| Compound | Space group | System | Theory | Remark | Result |
|---|---|---|---|---|---|
| Si(110), with one H on each top Si atom | - | etch step (*Si)(*SiH)2SiH + CF2(g) → (*SiH)2SiH-CF2-*Si (CF2 inserting into the Si-Si back bond), 1.25 nm² cell | transition-state theory on RPBE//r2SCAN+rVV10 | r2SCAN+rVV10 missed its lab check on barriers | log10 of the rate of passage through the TS in s⁻¹ per free site from the gas-phase reactant at 1 Torr and 25 °C -34.5; log10 of the rate of passage through the TS in s⁻¹ per free site from the gas-phase reactant at 1 Torr and 250 °C -19.2; log10 of the rate of passage through the TS in s⁻¹ per free site from the gas-phase reactant at 1 Torr and 600 °C -10.9 |
| CH$_{3}$C(CH$_{3}$)(O)NC(CH$_{3}$)N/Cu(111) | - | - | rev-vdW-DF2 | - | Bader net charge Q$_{ads}$ -1.37 e; ΔΦ upon adsorption (1 adsorbate per 0.9 nm²) -0.95 eV; wavenumber of the stiffest harmonic adsorbate mode 3066 1/cm |
| dissociation of adsorbed CH$_{3}$C(CH$_{2}$)N into CH$_{3}$C(CH)N* and H* on Al-terminated Al$_{3}$Ta(110) | - | - | RPBE//rev-vdW-DF2 | - | energy barrier for the surface reaction from the adsorbed initial state 1.40 eV |
| SiO$_{2}$ on InGaZnO$_{4}$ (both amorphous) | - | Ga vacancy with added H (charge +1; spin moment 1 μB; 2.8 Å into the amorphous InGaZnO4 from the interface; nearest its centre are H at 0.7 Å, O at 1.5 Å and O at 1.9 Å) in a stack | PBEsol on HSE06 geometries | atoms' shifts narrowly missed their lab check; one small model of the interface; includes a wider rearrangement of the stack | defect-induced O 1s core-level binding-energy shift without final-state effects, for an individual atom 1.5 Å from the defect centre 0.55 eV; defect-induced initial-state O 1s binding-energy shift for one atom 1.9 Å from the defect center (lower-valued of 2 site types at that distance) -0.88 eV; initial-state O 1s BE shift due to the defect for the atom with the higher of 2 distinct values 1.9 Å from its center 3.29 eV; defect-induced O 1s core-level binding-energy shift without final-state effects, for an individual atom 2.2 Å from the defect centre 3.45 eV; defect-induced Zn 2p core-level binding-energy shift without final-state effects, for an individual atom 2.9 Å from the defect centre 0.46 eV; defect-induced In 3d core-level binding-energy shift without final-state effects, for an individual atom 3.1 Å from the defect centre 0.14 eV |
| CH$_{3}$OH + F → CH$_{3}$O + HF reaction with all species adsorbed on Ir(111) | - | - | optB88-vdW//rev-vdW-DF2 | the same calculation in rev-vdW-DF2 missed its lab check; a lower minimum lies just before the saddle; the top lies below the separated reactants or products | activation energy relative to the separately adsorbed reactants 0.22 eV |
| gas-phase reaction TeH(iBu) → Te + isobutane | - | - | transition-state theory on PBE0-D3(BJ) | not checked against measurements; the products need a change of spin | log10[k∞(200 °C)/s⁻¹] -4.3; log10[k∞(300 °C)/s⁻¹] -1.3; log10[k∞(400 °C)/s⁻¹] 0.9 |
| bare amorphous InGaZnO4 | - | surface Zn atom (bonded to 3 O, and to Cl of the adsorbate; 1.5 Å below the adsorbate-free surface's top heavy atom) beside reacted Cl2 (split into Cl (on Zn) and Cl (on O and Zn)), coverage 0.86 per nm² | PBEsol ΔSCF on r2SCAN+rVV10 geometries | its lab check passed, but had no case like this; one small patch, and a learned potential made the glass; its calibration, in a metal, may not carry over; other products may be lower | Zn 2p3/2 binding energy (referenced to the vacuum level of the adsorbate-free surface, calibrated to one measured line) 1027.36 eV |
| 2H-WSe2 | P63/mmc | F on Se's site | r2SCAN+rVV10 | - | number of unpaired electrons (q = +1) 0.0; number of unpaired electrons (q = 0) 1; number of unpaired electrons (q = -1) 0.0; on-site magnetic moment of F in the 0 charge state, integrated over the PAW sphere 0.04 μ_B |
| Ge(001)-(2×1) with no spectator adsorbates around the reaction site | - | reaction BH2* → BH* + H* (decomposition of an adsorbed fragment; the group's H moves to a surface Ge atom that is three or more bonds from its site, and its B atom bonds to a surface Ge atom that is two bonds from its site) at the two atoms of one dimer (Ge-BH2 and Ge-H), 2.56 nm² cell | r2SCAN+rVV10 | a state with two lone dangling bonds may have a lower, spin-polarized form; the surface rearranged as it relaxed | change in zero-point energy on reaction -0.03 eV |
| distorted form of the adsorbate-free c-TaN(100) surface | - | surface Ta atom (bonded to 5 N, and to O of the adsorbate; 0.6 Å below the adsorbate-free surface's top heavy atom) beside intact adsorbed EtOH, coverage 0.65 per nm² | RPBE ΔSCF on r2SCAN+rVV10 geometries | its lab check passed, but had no case like this; the thin slab distorts; the surface is metastable, as it has a lower form; the slab is probably too thin, so it may be 0.4 eV off; its calibration, in a metal, may not carry over | binding energy E$_{b}$ of the tantalum 4f7/2 level with respect to the Fermi energy after calibration to one experimental line 23.81 eV |
| ferroelectric LN | - | O-site N (NO) | DD-RSH-CAM | an unsure finite-size correction; this method missed its lab check | (5+/4+) defect level above the top of the valence band 2.64 eV; (5+/4+) defect level below the bottom of the conduction band 3.66 eV |
| amorphous indium gallium zinc oxide with an atomic ratio of In:Ga:Zn = 1:1:2 | - | O atom (bonded to 1 In and 2 Ga; 2.79 Å from the defect) at interstitial H (charge +1; as a hydroxyl; nearest metals Zn at 2.3 Å, Ga at 2.4 Å, Ga at 2.7 Å, Zn at 2.9 Å and Zn at 3.1 Å) | r²SCAN | not checked against measurements; a learned potential made the glass; includes a lasting rearrangement of the glass; without the cell's charged background, about 0.2 eV higher per unit of positive charge; with the core hole its sign may differ | initial-state oxygen 1s core-electron binding energy minus its mean value in the film without defects 0.83 eV; initial-state O 1s core-level shift (CLS) from the same atom's binding energy in the pristine structure 0.05 eV |